Calculated properties

Task: estimate the ωB97X-D3(BJ) result for gaseous Ir(C5Me5)(cod) (name: (1,5-cyclooctadiene)(pentamethylcyclopentadienyl)iridium).
Answer: Ir Hirshfeld charge 0.19 e, Hirshfeld charge on the pentamethylcyclopentadienyl ligand 0.05 e and Hirshfeld charge on the 1,5-cyclooctadiene ligand -0.24 e

Task: estimate the ωB97X-D3(BJ) result for gaseous IrCp(CO)2⁺ (doublet, cation of: dicarbonyl(cyclopentadienyl)iridium).
Answer: Ir Hirshfeld charge 0.22 e, Hirshfeld charge on the Cp ligand 0.47 e, q_Hirshfeld per CO ligand 0.15 e, Hirshfeld atomic spin population of iridium 0.54, Hirshfeld spin population ρs(Cp) 0.28 and Hirshfeld spin population ρs of each carbonyl 0.09

Task: estimate the ωB97X-D3(BJ) result for gaseous Ir(OAc)3 (name: tris(acetato)iridium).
Answer: Ir Hirshfeld charge 0.36 e and Hirshfeld charge on each acetato ligand -0.12 e

Q: What does ωB97X-D3(BJ) give for gaseous Ir(CO)(NO)⁻ (doublet, anion of: carbonyl(nitrosyl)iridium)?
A: The Ir Hirshfeld charge is -0.30 e, the q_Hirshfeld(CO) is -0.33 e, the Hirshfeld charge on the nitrosyl ligand is -0.37 e, the Hirshfeld atomic spin population of iridium is -0.13, the spin population (Hirshfeld) of coordinated CO is 0.18 and the Hirshfeld spin population on the nitrosyl ligand is 0.95.

Q: What does ωB97X-D3(BJ) give for gaseous Ir(acac)3⁻ (doublet, anion of: tris(acetylacetonato)iridium) (remark: the ion is at best metastable)?
A: The Ir Hirshfeld charge is 0.42 e, the least positive Hirshfeld charge on one acetylacetonato ligand is -0.86 e, the most positive Hirshfeld charge on one acetylacetonato ligand is -0.27 e, the Hirshfeld atomic spin population of iridium is 0.03, the lowest Hirshfeld spin population on one acetylacetonato ligand is 0.00 and the highest Hirshfeld spin population on one acetylacetonato ligand is 0.97.

Q: What does ωB97X-D3(BJ) give for gaseous IrCp(PF3)⁻ (doublet, anion of: (cyclopentadienyl)(trifluorophosphine)iridium)?
A: The Ir Hirshfeld charge is -0.19 e, the Hirshfeld charge on the Cp ligand is -0.41 e, the Hirshfeld charge q(PF₃) is -0.39 e, the Hirshfeld atomic spin population of iridium is 0.73, the Hirshfeld spin population ρs(Cp) is 0.16 and the Hirshfeld spin population on the trifluorophosphine ligand is 0.12.

Task: estimate the ωB97X-D3(BJ) result for gaseous Ir(C5Me5)(C2H4)2⁺ (doublet, cation of: bis(ethylene)(pentamethylcyclopentadienyl)iridium).
Answer: Ir Hirshfeld charge 0.27 e, Hirshfeld charge on the pentamethylcyclopentadienyl ligand 0.52 e, least positive Hirshfeld charge on one ethylene ligand 0.09 e, most positive Hirshfeld charge on one ethylene ligand 0.12 e, Hirshfeld atomic spin population of iridium 0.42 and Hirshfeld spin population on the pentamethylcyclopentadienyl ligand 0.29

Task: estimate the ωB97X-D3(BJ) result for gaseous Ir(CO)4⁺ (singlet, cation of: tetracarbonyliridium).
Answer: Ir Hirshfeld charge 0.12 e and q_Hirshfeld per CO ligand 0.22 e

Task: estimate the ωB97X-D3(BJ) result for gaseous IrClBr⁻ (triplet, anion of: bromochloroiridium).
Answer: Ir Hirshfeld charge -0.22 e, Cl Hirshfeld charge -0.39 e, Br Hirshfeld charge -0.40 e, Hirshfeld atomic spin population of iridium 1.78, Hirshfeld atomic spin population of chlorine 0.11 and Hirshfeld atomic spin population of bromine 0.11

Task: estimate the ωB97X-D3(BJ) result for gaseous IrH⁺ (quartet, cation of: iridium monohydride).
Answer: Ir Hirshfeld charge 0.93 e, H Hirshfeld charge 0.07 e, Hirshfeld atomic spin population of iridium 2.96 and Hirshfeld atomic spin population of hydrogen 0.04

Q: What does ωB97X-D3(BJ) give for gaseous IrCp(CO)(NCMe)⁻ (doublet, in loosely held pieces, anion of: (acetonitrile)(carbonyl)(cyclopentadienyl)iridium)?
A: The Ir Hirshfeld charge is -0.12 e and the Hirshfeld atomic spin population of iridium is 0.70.

Task: estimate the ωB97X-D3(BJ) result for gaseous IrOI (name: iodooxoiridium) (remark: a ground state's spin is unsure).
Answer: Ir Hirshfeld charge 0.21 e, O Hirshfeld charge -0.18 e and I Hirshfeld charge -0.03 e